First-principles data

According to PBEsol, Ni<sub>3</sub>Cu<sub>2</sub>Ga [P-3m1] (remark: without LO-TO splitting) has an ω<sub>max</sub>(Γ) of 271 cm⁻¹.
At the PBEsol level, a thin (11-20)-oriented layer of BaCu<sub>2</sub>Al (around 13 Å in thickness, indices relative to the ordered structure's axes) (remark: doubtful) shows a D(E) averaged from about 0.2 eV below to about 0.2 eV above E<sub>F</sub> of 0.765 states/eV per atom.